Formula  Symmetry  System  Theory  Remark  Result
rhombohedral MgZn4S4Se  R3m, rhombohedral  +1% (0001) biaxial strain  LC-ωPBE  -  calculated energy gap 7.59 eV
trigonal GaAl2P2As  P3m1, trigonal  +2.25% biaxial strain in (0001), no Poisson relaxation  r2SCAN meta-GGA  -  mean NN distance 2.404 Å; d_min(As–first shell) 2.457 Å; maximum distance from As to its first-shell neighbors 2.471 Å
MgCd4Te5  I-4m2  -  DFT (PBEsol)  -  V/N 34.0 Å³/atom
HfNi5  Cmmm  -  r2SCAN meta-GGA  -  V/N 11.9 Å³/atom
YCu4Zn2  I4/mmm  +2.25% biaxial strain in the (001) plane, other dimensions held  HSE06 hybrid DFT  without LO-TO splitting  maximum zone-center phonon frequency (no LO-TO splitting) 247 cm-1
orthorhombic Na2GeBr2Cl2  Cmmm, orthorhombic  uniaxially strained by +2% along [010]  DFT (PBEsol)  -  V/N 26.8 Å³/atom
monoclinic SbS2  C2/m, monoclinic  -  r²SCAN+D3(BJ)  -  V/N 23.2 Å³/atom
tetragonal Cu3Al2  I4/mmm, tetragonal  using the Pd3Al2 cell parameters  r²SCAN+rVV10  -  density of electronic states g(E) within roughly 0.2 eV on either side of the Fermi level 0.203 states/eV per atom
cubic AgTeF6  Fm-3m, cubic  +1.6% (111) biaxial strain  HSE06 hybrid DFT  -  calculated energy gap 0.00 eV
orthorhombic Mg3CaO4  Pmmm, orthorhombic  -  TASK  -  calculated energy gap 6.68 eV
cubic Ti3Ge  Pm-3n, cubic  -  HSE06 hybrid DFT  -  heat of formation -0.40 eV per atom
tetragonal MgSn8  I4/mmm, tetragonal  -  DFT (PBEsol)  -  calculated energy gap 0.00 eV
rhombohedral RbAgBr2  R-3m, rhombohedral  using the RbKBr2 cell parameters  r2SCAN meta-GGA  without LO-TO splitting  maximum zone-center phonon frequency (no LO-TO splitting) 85 cm-1
Y2SiSe  P4/mmm  on the lattice of Sc2SiSe  r2SCAN meta-GGA  -  mean NN distance 2.724 Å; mean distance d_avg of the 6 nearest atoms from the Y site 2.733 Å
monoclinic Sn2TiSe4Te2  C2/m, monoclinic  at p = 6 GPa  SCAN+rVV10  -  V/N 23.8 Å³/atom
orthorhombic NbMo5  Cmmm, orthorhombic  -  PET-OMAD-S (machine-learned potential)  -  minimum optical phonon frequency ω_min at the Γ point (imaginary modes negative) 167.2 cm-1